Simulation summary

## 4H-SiC, vanadium on the C site, 4H polytype, quasi-cubic (k) C site, neutral, 3 unpaired electrons, V relaxed off the site, like an interstitial beside a vacancy, 1e20 defects/cm³, averaged over directions
HSE06 (partly with r2SCAN force constants) + T-matrix and Boltzmann transport results
remark: the same calculation in r2SCAN missed its lab check; leaves out scattering by the defect's spin or reorientation; from a small supercell, whose images affect the defect strongly
LTC at 300 K with a 20 nm boundary MFP: 21.6 W m⁻¹ K⁻¹
LTC at 300 K with a 100 nm boundary MFP: 41.3 W m⁻¹ K⁻¹
LTC at 300 K with a 1000 nm boundary MFP: 76.9 W m⁻¹ K⁻¹